With GGA-PBE, we obtain for a neutral O interstitial (O(i)) in In2MnFeO6 (P-6m2) (periodic cell with 30 atoms) (remark: not the ground state; doubtful) a N(E) within ~0.4 eV of E_F of 0.296 states/eV per atom and a spin polarization P close to the Fermi level of -29.32 %.
With LDA, we obtain for a sheet of InGa5Te6 (Cm) (2 layers) a conduction band minimum below the vacuum level of 4.26 eV.
Calculations on a (10-10) slab of SiC (silicon carbide) (P6_3/mmc) (12.4 Å thin film) with r2SCAN+rVV10 (remark: doubtful: it includes the strain energy of another functional's geometry) yield a surface energy per unit area of 3.65 J m-2. In experiments on SiC (phase not stated), the mean surface energy is 2.8 J/m² (ceramic).
With PET-OMat-S (machine-learned potential), we obtain for Ru3TiAl2 (P-3m1) a bulk modulus B_0 of 199 GPa.
Calculations on a (110) surface slab of WGeSi (~9 Å thick, outermost Ge replaced by Sn) with rSCAN yield a vacuum work function of 4.56 eV.
Calculations on a neutral missing N atom (VN) (site 2 of 8) in ordered In0.5Ga0.375Al0.125N (Cm) (periodic cell with 32 atoms) with HSE06 (remark: doubtful: the step to a band edge, which was taken from another method's bands, may not hold here) yield a computed E_LUMO − E_HOMO of 0.000 eV.
With r²SCAN, we obtain for antifluorite sodium oxide (remark: doubtful: it includes the strain energy of another functional's geometry) a formation enthalpy of -1.41 eV atom⁻¹. Experimentally, Na2O (Fm-3m) has a formation enthalpy of -99.4 kcal/mol (anti-fluorite, 298 K).
With GGA-PBE, we obtain for a (10-10) slab of Zr3CN2 (P-3m1) (5.6 Å thin film) (remark: doubtful: it includes the strain energy of another functional's geometry) a surface energy per unit area of 2.73 J m-2.
Calculations on a (100) slab of Rb2CdCl4 (rubidium tetrachlorocadmate) (I4/mmm) (13.0 Å thin film) with GGA-PBEsol yield an ionization potential (IP) of 6.21 eV.
With r²SCAN, we obtain for a neutral N vacancy (site 1 of 2) in TaNbN (P31m) (27-atom cell) an avg. 1NN radial relaxation around the defect (+ outward, − inward) of 0.006 Å and a largest displacement of a host atom of 0.022 Å.
With GGA-PBE, we obtain for YScInN3 (Imm2) a reciprocal of the direction-averaged inverse hole effective mass of 0.628 m_e, a Hill shear modulus of 96.04 GPa, a Young's modulus E in the Hill approximation of 241.7 GPa, a Hill-averaged Poisson ratio of 0.259 and a polycrystalline longitudinal elastic wave velocity v_l of 6.940 km s⁻¹.
With GGA-PBEsol, we obtain for Ge substituting for As (site 1 of 2) in Ga2PAs (R3m) (1 in 8) a ΔE_sub of 1.11 eV.
Calculations on Ru2FeSi (Fm-3m) with GGA-PBE yield a cell parameter a of 5.904 Å.
Calculations on ordered ZrBr3.5Cl0.5 (P1) with PBE+D3(BJ) yield a mean nearest-neighbour distance of Br of 2.556 Å.
Calculations on a sheet of FeOCl (Pmmn) (1 layer) with rev-vdW-DF2 yield a mean NN distance of 2.049 Å, a thickness between the outermost atoms of 5.157 Å, a cell parameter a of 3.251 Å and a cell parameter along the b axis of 3.731 Å.
With LDA, we obtain for the (001) surface of PbBi (Fm-3m) (12.8 Å film) a computed band-gap energy of 0.00 eV.
Calculations on SnSi2CGe2 (Imm2) with GGA-PBEsol yield a formation enthalpy of 0.37 eV atom⁻¹.
With GGA-PBE, we obtain for substitutional Ta on the Hf site (TaHf) in t-hafnia (biaxial ε_∥ = +0.5% on (001), doping level 1/8) a computed widest band gap in the vicinity of the Fermi level of 3.898 eV and a computed E_LUMO − E_HOMO of 0.000 eV. Measurements on undoped HfO2 (phase not stated) find a band gap of 5.68 eV.
With LAK, we obtain for a (100) slab of IrSbS (Pmn2_1) (3.8 Å thin film) a conduction band minimum below the vacuum level of 4.45 eV.
Calculations on a (100) slab of PtNiGeSi (Pmn2_1) (7.0 Å thin film) with RPBE (remark: doubtful: it includes the strain energy of another functional's geometry) yield a surface energy per unit area of 1.34 J m-2.
Calculations on a neutral missing K atom (VK) in KFe2As2 (I4/mmm) (periodic cell with 25 atoms) with LDA yield a N(E) within ~0.4 eV of E_F of 0.904 states/eV per atom, a spin polarization P close to the Fermi level of -48.47 %, a total spin moment m_s of the cell of 6.122 μ_B and a largest atomic spin magnetic moment of 0.852 μ_B.
Calculations on a (010) slab of ordered Ge0.25Si0.75O2 (Immm) (9.0 Å thin film) with PBE+D3(BJ) yield a computed band-gap energy of 2.95 eV.
With r²SCAN, we obtain for the (110) surface of monoclinic CoGe (C2/m) (10.6 Å film) a surface energy per unit area of 1.70 J m-2.
Calculations on a (110) slab of ordered Zr0.5Ti0.5Si2 (F222) (6.4 Å thin film) with optB88-vdW (remark: doubtful: it includes the strain energy of another functional's geometry) yield a surface energy per unit area of 2.02 J m-2.